DFT results

hybrid DFT (HSE06) gives an O vacancy near the interface of monoclinic ZrO2(001) on amorphous SiO2 (5.9 Å into the monoclinic ZrO2 from interface 1, at a site bonded to 3 Zr) (remark: one site in one model; shallow levels aren't counted) a stable charge state (E<sub>F</sub> at VBM of monoclinic ZrO<sub>2</sub>) of 2 e and a stable charge with the Fermi level at the CBM of monoclinic ZrO<sub>2</sub> of -1 e.